First-principles data

Q: What does r²SCAN give for CuV₂ [Immm] (no spin)?
A: The formation energy per atom is 0.15 eV atom⁻¹.

Task: estimate the r²SCAN result for Ag₄Pd₃ [R3̄m].
Answer: formation energy per atom -0.07 eV atom⁻¹

Task: estimate the r²SCAN+rVV10 result for CuNa₃Te₂ [Pnma].
Answer: formation energy per atom -0.81 eV atom⁻¹

As measured, CaHg2 (phase not stated) has a formation enthalpy of -169 kJ/mol (298 K, Knudsen effusion mass spectrometry).
Q: What does r²SCAN give for CaHg2 [P6/mmm]?
A: The formation energy per atom is -0.53 eV atom⁻¹.

Task: estimate the r²SCAN result for NdCrB4 [Pbam].
Answer: formation energy per atom -0.57 eV atom⁻¹

Q: What does r²SCAN give for Ba2YTaO6 [I4/m]?
A: The formation energy per atom is -3.48 eV atom⁻¹.

Task: estimate the HSE06 result for AsP₃Sn₂Zn₂ [C2].
Answer: formation energy per atom -0.26 eV atom⁻¹

Task: estimate the r²SCAN0 result for Ba2ZnO3 [C2/c].
Answer: formation energy per atom -2.47 eV atom⁻¹

Q: What does r²SCAN+rVV10 give for K3TiSe3 [P21/c]?
A: The formation energy per atom is -1.42 eV atom⁻¹.

Q: What does r²SCAN give for Al₉La₃Pd₂ [Immm]?
A: The formation energy per atom is -0.63 eV atom⁻¹.

Task: estimate the r²SCAN+U result for Mg3MnO4 [Cmmm].
Answer: formation energy per atom -2.76 eV atom⁻¹

Q: What does r²SCAN give for PtSbSe [P2₁3]?
A: The formation energy per atom is -0.47 eV atom⁻¹.